Simulation summary

r2SCAN predicts that an O atom (bonded to 1 In and 2 Zn; to 2 In and 2 Zn without the defect; 3.38 Å from the defect) at interstitial H (charge -1; as a hydroxyl; nearest metals Zn at 2.3 Å, In at 2.4 Å, Zn at 2.5 Å, Zn at 2.6 Å and In at 3.1 Å) in amorphous In-Zn oxide (In:Zn = 1:2) (remark: not checked against measurements; a learned potential made the glass; it may ionize in a larger cell; metals trap two of the electrons, and in HSE06 such forms are almost never as stable as charge +1; includes a lasting rearrangement of the glass; without the cell's charged background, about 0.2 eV higher per unit of positive charge; with the core hole its sign may differ) has an initial-state O 1s core-level binding energy shift relative to the O average in the defect-free film of -0.07 eV and a ΔEB(O 1s, initial state) with respect to the same site in the defect-free cell of -0.35 eV. r2SCAN gives an O atom (bonded to 3 In; 3.55 Å from the defect) at an O vacancy (charge 0; the missing O was bonded to 4 In; nearest metals In at 1.7 Å, In at 2.2 Å, In at 2.4 Å, In at 2.8 Å and In at 3.3 Å) in amorphous indium-gallium oxide (3:1 In:Ga) (remark: not checked against measurements; a learned potential made the glass; it may ionize in a larger cell; with the core hole its sign may differ) an initial-state O 1s core-level binding energy shift relative to the O average in the defect-free film of 0.25 eV and a ΔEB(O 1s, initial state) with respect to the same site in the defect-free cell of 0.22 eV. r2SCAN predicts that an O atom (bonded to 1 Ga and 2 Zn; 3.11 Å from the defect) at an O vacancy with one H 4.0 Å away (charge -1; as H on metal; the missing O was bonded to 2 Ga and 2 Zn; the metals nearest to the vacant site are Ga at 1.3 Å, Zn at 1.8 Å, Zn at 2.1 Å, Zn at 3.2 Å and Zn at 3.4 Å) in amorphous gallium-zinc oxide (1:1 Ga:Zn) (remark: not checked against measurements; a learned potential made the glass; metals trap two of the electrons; without the cell's charged background, about 0.2 eV higher per unit of positive charge; with the core hole its sign may differ) has an initial-state O 1s core-level binding energy shift relative to the O average in the defect-free film of -0.47 eV and a ΔEB(O 1s, initial state) with respect to the same site in the defect-free cell of 0.07 eV. r2SCAN predicts that an O atom (bonded to 2 Ga; 3.94 Å from the defect) at interstitial H (charge -1; as a hydroxyl; nearest metals Ga at 2.3 Å, Zn at 2.5 Å, Zn at 2.8 Å, Ga at 2.9 Å and In at 2.9 Å) in amorphous In-Ga-Zn oxide (In:Ga:Zn = 2:3:1) (remark: not checked against measurements; a learned potential made the glass; it may ionize in a larger cell; metals trap two of the electrons, and in HSE06 such forms are almost never as stable as charge +1; without the cell's charged background, about 0.2 eV higher per unit of positive charge; with the core hole its sign may differ) has an initial-state O 1s core-level binding energy shift relative to the O average in the defect-free film of -0.81 eV and a ΔEB(O 1s, initial state) with respect to the same site in the defect-free cell of 0.00 eV. r2SCAN predicts that an O atom (bonded to 2 In and 2 Ga; 2.99 Å from the defect) at interstitial H (charge -1; as H on metal; nearest metals In at 1.8 Å, Zn at 2.5 Å, Ga at 2.9 Å, In at 3.1 Å and Ga at 3.1 Å) in amorphous InGaZnO₄ quenched at 3 K/ps (remark: not checked against measurements; a learned potential made the glass; usually not the lowest form at this charge; includes a lasting rearrangement of the glass; without the cell's charged background, about 0.2 eV higher per unit of positive charge; with the core hole its sign may differ) has an initial-state O 1s core-level binding energy shift relative to the O average in the defect-free film of 0.38 eV and a ΔEB(O 1s, initial state) with respect to the same site in the defect-free cell of -0.34 eV. r2SCAN gives an O atom (neighbours Ga at 1.88 Å (which has 4 O), Zn at 1.90 Å (3 O), Zn at 1.94 Å (4 O), Zn at 2.31 Å (5 O); 2.48 Å from the defect) at an O vacancy holding one H (charge +1; as H on metal; the missing O was bonded to 1 Ga and 2 Zn; nearest metals Ga at 1.7 Å, Zn at 2.0 Å, Zn at 2.1 Å, Ga at 3.0 Å and Zn at 3.4 Å) in amorphous gallium-zinc oxide (1:2 Ga:Zn) (remark: not checked against measurements; a learned potential made the glass; without the cell's charged background, about 0.2 eV higher per unit of positive charge; with the core hole its sign may differ) an initial-state O 1s core-level binding energy shift relative to the O average in the defect-free film of 0.38 eV and a ΔEB(O 1s, initial state) with respect to the same site in the defect-free cell of 0.61 eV. r2SCAN gives an O atom (bonded to 1 In, 1 Ga and 2 Zn; 2.84 Å from the defect) at an O vacancy holding two H (charge 0; as two H on metals; the missing O was bonded to 1 In, 1 Ga and 1 Zn; nearest metals Zn at 2.1 Å, Ga at 2.2 Å, In at 2.6 Å, Ga at 2.8 Å and Zn at 3.1 Å) in amorphous In-Ga-Zn oxide (In:Ga:Zn = 1:4:1) (remark: not checked against measurements; a learned potential made the glass; with the core hole its sign may differ) an initial-state O 1s core-level binding energy shift relative to the O average in the defect-free film of -0.03 eV and a ΔEB(O 1s, initial state) with respect to the same site in the defect-free cell of -0.01 eV. r2SCAN predicts that an O atom (of a hydroxyl; neighbours Ga at 1.87 Å (which has 5 O), Ga at 2.14 Å (5 O); H at 0.971 Å; 0.97 Å from the defect) at interstitial H (charge -1; as a hydroxyl; nearest metals Ga at 2.3 Å, Ga at 2.8 Å, Ga at 2.8 Å, Ga at 2.8 Å and Ga at 3.2 Å) in amorphous In-Ga oxide (In:Ga = 1:5) (remark: not checked against measurements; a learned potential made the glass; the structure isn't a minimum in HSE06; metals trap two of the electrons, and in HSE06 such forms are almost never as stable as charge +1; without the cell's charged background, about 0.2 eV higher per unit of positive charge; with the core hole its sign may differ) has an initial-state O 1s core-level binding energy shift relative to the O average in the defect-free film of 0.53 eV and a ΔEB(O 1s, initial state) with respect to the same site in the defect-free cell of 0.47 eV.